Within r²SCAN ΔSCF on r²SCAN+rVV10 geometries, a C atom (in C4H9S; bonded to 2 H, C and S) of reacted BuSH (split into C4H9S (on Co) and H (on Co)) on bare Co(0001) (coverage 1.19 per nm²) (remark: not checked against measurements; other products may be lower) is found to have a core-level C 1s binding-energy shift (relative to C bonded to 2 H, C and S in gaseous BuSH, after adding the adsorbate-free surface's work function) of -1.58 eV, an initial-state part of the C 1s shift (relative to C bonded to 2 H, C and S in gaseous BuSH, after adding the adsorbate-free surface's work function) of 1.21 eV and a final-state (screening) part of the C 1s shift (relative to C bonded to 2 H, C and S in gaseous BuSH, after adding the adsorbate-free surface's work function) of -2.79 eV. Within transition-state theory on r²SCAN+rVV10, the reaction [C6H6N]* + Hf(MeCp)2Me(OMe) → Me* + [C6H6N]Hf(MeCp)2(OMe) (Hf(MeCp)2Me(OMe) = methoxo(methyl)bis(methylcyclopentadienyl)hafnium) at a full inhibitor layer of aniline (bound by aniline + OH* → C6H6N* + H2O; 4.2 per nm²) on amorphous HfO2 film surface with an areal OH density of 6.7/nm² (at a gas pressure of 10 Pa, in a 1.19 nm² simulation cell) (remark: not checked against measurements; a higher saddle may lie on the way; from a constrained structure, not a true saddle; one patch of a glass that a learned potential made; with estimated vibrations) is found to have an Arrhenius activation energy for reaction from the adsorbed state (250 °C) of 2.61 eV, a lg(A/s⁻¹) for the forward reaction of the adsorbed reactant, T = 250 °C of 10.8, a log10 of the forward rate constant from the adsorbed state (s⁻¹) at 250 °C of -14.3, a log10(k_rev/s⁻¹) at 250 °C of -9.9 and a log10 of the reaction probability per surface collision at 250 °C of -26.4. Within PBEsol ΔSCF on r²SCAN geometries, Mg on Si's site next to a vacancy of N in beta-Si3N4 in P63/m (charge +1, on the N site with 3 Si at 1.73 Å, atom: Si with 3 N at 1.66 Å, 2.5 Å from the defect) (remark: such values missed their lab check; the frozen core may make Si's shifts 10 to 20% too large) is found to have a change in silicon 2p binding energy from its perfect-crystal value of 1.30 eV. Within transition-state theory on RPBE//r²SCAN+rVV10, the reaction O-Mg(C5H5)* + H2O + H2O → O-Mg(OH)* + CpH + H2O (co-reactant's ligand exchange; following O-H* + MgCp2 → O-Mg(C5H5)* + CpH; the grafted Mg is bonded to one O and one OH of the surface) on SiO2(101) surface (α-cristobalite) bearing 4.9 OH/nm² as single silanols (lateral cell area of 1.63 nm²) (remark: r2SCAN+rVV10 missed its lab check on barriers; the products lie above the transition state) is found to have a log10(k/s⁻¹) from the adsorbed state at 100 °C of 0.1, a log10(k/s⁻¹) from the adsorbed state at 200 °C of 2.6, a log10(k/s⁻¹) from the adsorbed state at 300 °C of 4.3 and a log10(k/s⁻¹) from the adsorbed state at 400 °C of 5.5. CH3CCH2* on tetragonal MoSi2(110) (Mo/Si termination) was studied in r²SCAN+rVV10//rev-vdW-DF2 (remark: the same calculation in rev-vdW-DF2 missed its lab check), where its formation energy with CH4(g) and H2(g) as reference states equals 2.24 eV. Mg2Rh in I4/mmm (r2SCAN structure) was studied in PBEsol + Boltzmann transport with a constant mean free path (remark: the same calculation in r2SCAN missed its lab check), where its single-band carrier concentration at 295 K from the absolute value of the mean R_H equals 3.88 ×10²² cm⁻³ and its Hall mobility at 295 K divided by the mean free path in nm equals 1.22 cm²/(V s). Within harmonic transition-state theory on r²SCAN+rVV10//rev-vdW-DF2, the reaction WCl5* + Al* → WCl4* + AlCl* on W(110) (remark: the same calculation in rev-vdW-DF2 missed its lab check on barriers; only an estimate, as no saddle converged) is found to have a common logarithm of the rate constant of the forward reaction in s⁻¹ per site, at 200 °C and unit coverages of 10.6, a common logarithm of the rate constant of the forward reaction in s⁻¹ per site, at 300 °C and unit coverages of 10.9, a common logarithm of the rate constant of the forward reaction in s⁻¹ per site, at 400 °C and unit coverages of 11.1 and a 300 °C reverse rate constant per site at unit coverages, log10(k/s⁻¹) of 3.6. The (H_i–Sn_Si) defect complex in diamond cubic elemental silicon (spin-polarized, total moment 1 μB at charge state 0 and 0 μB at charge state -1) was studied in HSE06 hybrid DFT (remark: one charge is never the lowest (negative U); such energies were too low in their lab check), where its classical (Franck-Condon) emission energy for radiative electron capture at charge 0 equals 0.44 eV, its vertical excitation energy from the defect level to the CBM, initial charge state -1 equals 0.66 eV, its vertical emission energy for radiative capture of a hole by the defect in charge state -1 equals 0.48 eV and its E_opt (vertical), hole photoionization to the valence band from charge 0 equals 0.70 eV. Interstitial H paired with Mo substituting for Al in aluminium (Al) in Fm-3m (108-site supercell, pair separation 4.35 Å, 1 common host neighbor, H coordinated by 4 Al) was studied in RPBE on rescaled r²SCAN geometries (remark: not checked against measurements; takes r2SCAN's k-mesh correction, which is too large for this functional; may not be converged with the k-mesh), where its binding energy of the complex (positive if association is favoured) equals -0.038 eV. An O atom (neighbours Zn at 1.94 Å (which has 4 O), Zn at 2.05 Å (4 O), In at 2.11 Å (4 O), In at 2.41 Å (6 O)) in a-InGaZnO4 at a low density of 5.24 g/cm³ (no defects, quench #4) was studied in r2SCAN meta-GGA (remark: not checked against measurements; a learned potential made the glass), where its O 1s binding energy shift in the initial-state approximation, relative to the O mean in the pristine film equals 0.37 eV. An O atom (bonded to 3 In; to 4 In without the defect; 1.86 Å from the defect) at an O vacancy (charge +2; the missing O was bonded to 4 In; nearest metals In at 2.1 Å, In at 2.2 Å, In at 2.3 Å, In at 2.7 Å and In at 3.5 Å) in non-crystalline In2O3 was studied in r2SCAN meta-GGA (remark: not checked against measurements; a learned potential made the glass; the structure isn't a minimum in HSE06; includes a lasting rearrangement of the glass; without the cell's charged background, about 0.2 eV higher per unit of positive charge; with the core hole its sign may differ), where its O 1s binding energy shift in the initial-state approximation, relative to the O mean in the pristine film equals 0.34 eV and its initial-state ΔBE(O 1s) vs. the same atom without the defect equals 0.10 eV. Within r²SCAN-D4//ωB97X-D3(BJ), the reactant complex of the gas-phase ligand exchange Rh(C2H4)2(acac) + Al(CH3)3 → Rh(C2H4)2(CH3) + Al(acac)(CH3)2 (singlet; acac: acetylacetonate) (remark: not checked against measurements) is found to have an enthalpy relative to the separated reactants at 298 K of -62.2 kJ mol⁻¹. Within ωB97M-V/C-PCM//B3LYP-D4, the hydrolysis in liquid water of the Si–C linkage of a Si(OSiH3)3-CH3 cluster representing a low-dielectric-constant organosilicate (associative pathway in pure water, 3 extra explicit H2O) (remark: this method missed its lab check) is found to have a ΔG‡(25 °C, largest rise from reactants or any earlier minimum) of 213.2 kJ mol⁻¹ and a log10(k_Eyring/s⁻¹) per bond at 25 °C in pure water of -24.5. B-substituted wurtzite Al0.75Sc0.25N (8.33% cation-site substitution) ((0001) epitaxial film, 0% biaxial strain, alloy modeled by one Al32Sc12B4N48 SQS) was studied in DFT (PBEsol) (remark: the same calculation in r2SCAN+rVV10 missed its lab check), where its ordinary component of the high-frequency dielectric tensor, E ⊥ c equals 5.34 and its ε∞ (E ∥ c) equals 5.58. P42/nmc tetragonal ZrO2, Ga on 12.5% of cation sites, compensating O vacancies on 3.12% of O sites (-2% biaxial strain relative to the polar phase's (111) plane, lowest-energy orientation for this phase, one Zr28Ga4O62 SQS cell) was studied in r²SCAN+rVV10 (remark: the tetragonal cell is distorted, and is tetragonal only on average), where its average Bader charge per Ga atom equals 1.97 e, its average Bader charge per Zr atom equals 2.69 e and its average Bader charge per O atom equals -1.34 e. Within r²SCAN+rVV10, the reaction MoOF4 → MoOF3* + F* on hydroxylated monoclinic ZrO2(-111), with 4.5 bridging OH per nm² (1.33 nm² cell) is found to have a q_B(reacting Zr, TS) from Bader charge analysis of 2.71 e, a q_B(reacting O, TS) from Bader charge analysis of -1.19 e, a q_B(reacting Mo, TS) from Bader charge analysis of 3.00 e and a q_B(reacting F, TS) from Bader charge analysis of -0.73 e. Within RPBE, a coherent epitaxial Au film on Ag(110) (remark: the same calculation in r2SCAN+rVV10 missed its lab check on wetting) is found to have a per-atom energy of deposited monolayer 1 relative to the unstrained bulk metal (negative if the film wets the substrate) of -0.12 eV, an energy per atom to add ML 2, referenced to strain-free bulk metal of 0.00 eV, an energy per atom to add ML 3, referenced to strain-free bulk metal of 0.03 eV, an areal energy cost of depositing the first monolayer from the bulk metal (negative if favorable) of -0.15 J/m2, a binding energy per atom of the first monolayer relative to free atoms (positive = bound) of 2.58 eV and a first-monolayer subsurface energy relative to the surface overlayer, per atom (negative if burial is favoured) of -0.05 eV. HfO2 (polar orthorhombic, No. 29) doped with Ba and Nb on 3.12% and 6.25% of the cation sites respectively (at zero stress, single quasirandom Hf29Nb2BaO64 supercell without domain walls, tensor axes: 1 long axis, 3 along P (P = 0 in fluorite)) was studied in r2SCAN meta-GGA (remark: not checked against measurements), where its piezoelectric tensor element e33 equals -1.40 C m⁻², its piezoelectric tensor element e31 equals -2.33 C m⁻², its piezoelectric tensor element e32 equals -1.60 C m⁻², its piezoelectric tensor element e15 equals -0.28 C m⁻² and its piezoelectric tensor element e24 equals 0.76 C m⁻². CH3CH_ad → CH3C_ad + H_ad on δ-Ni2Si (100) (Ni-terminated, axes b < a < c) was studied in optB88-vdW//rev-vdW-DF2 (remark: not checked against measurements), where its reaction energy relative to isolated adsorbed species, without coadsorbate interactions equals 0.43 eV. gaseous GaH3(SMe2)⁻ (doublet, in loosely held pieces, anion of: (dimethyl sulfide)trihydridogallium) was studied in ωB97X-D3(BJ) (remark: the ion is at best metastable), where its q_Hirshfeld(Ga) equals -0.25 e and its Hirshfeld spin population on the Ga atom equals 0.82. Within B3LYP-D4/C-PCM, water-induced rupture of the Si–Si bond in the model SiGe cluster SiH(GeH3)2-SiH3 in aqueous medium (in neat water with 3 additional explicit waters, direct route without adduct formation) (remark: this method missed its lab check) is found to have a ΔG(lower → upper point) at T = 25 °C using the barrier-determining pair from ωB97M-V of 162.0 kJ mol⁻¹. Within r²SCAN+rVV10, the reaction Si-F + NH3 → Si-NH2 + HF of one molecule with one Si-F bond in amorphous silicon oxyfluoride (SiOF) whose F atomic fraction is 7% (represented by Si36F8O68) (at one 1.58 Å bond picked for a low product, with the attacked Si bonded to 1 F and 3 O, and the leaving F to 1 Si, at the transition state) (remark: the glass is a bond-switching model) is found to have an attacked-Si Bader charge of 3.23 e, a net Bader charge on the departing F of -0.82 e, a Bader effective charge of the N atom originating from the molecule of -1.54 e and a q_Bader(transferred H) of 0.60 e. the gas-phase dissociation AlMe2(dmae)⁺ → AlMe2⁺ + dmae (dmae: 2-dimethylaminoethoxo) was studied in ωB97M-V//ωB97X-D3(BJ) (remark: not checked against measurements), where its dissociation energy at 0 K equals 3.92 eV. Within r²SCAN+rVV10, a single Sb adatom on freestanding 1H-MoS2 monolayer with a vertical O_S + O_S substitutional pair (remark: this method missed its lab check) is found to have a binding strength at the deepest site, measured from the isolated atom (positive if bound) of 0.35 eV, an adsorption energy at the most stable site relative to bulk Sb, negative if more stable than the bulk of 2.44 eV and an energy of the lowest-energy site referenced to the adatom on the pristine sheet of -0.07 eV.